Calculated properties

Formula & Case & Method & Remark & Result \\
\hline
Si DB (N_3 back-bonds) with added S near the SiO$_{2}$/Si$_{3}$N$_{4}$ interface & distance from interface 1 into the amorphous Si$_{3}$N$_{4}$: 6.8 Å & HISS & one site in one model; the site was built around H, so may be tight; a lower structure may be missing; the passivant also bonds to other atoms; not checked against measurements & binding energy E$_{b}$ referenced to an isolated S atom, positive for a bound state, with the defect charge unchanged at +1 2.07 eV; binding energy E$_{b}$ referenced to an isolated S atom, positive for a bound state, with the defect charge unchanged at -1 4.50 eV; S binding energy with E$_{F}$ at midgap of a-Si$_{3}$N$_{4}$ (free-atom reference, positive = bound) 2.07 eV; energy required to remove the S atom to a free atom, with the Fermi level at the CBM of amorphous Si$_{3}$N$_{4}$ 7.76 eV \\
Ga dangling bond with three N back-bonds plus an added S atom near the interface between Si$_{3}$N$_{4}$ and the polar faces of GaN & at a depth of 0.6 Å in GaN, measured from interface 1 between its Ga face (0001) and Si$_{3}$N$_{4}$ & r²SCAN & one site in one model; the site was built around H, so may be tight; a lower structure may be missing; the passivant also bonds to other atoms; not checked against measurements & binding energy E$_{b}$ referenced to an isolated S atom, positive for a bound state, with the defect charge unchanged at 0 3.01 eV \\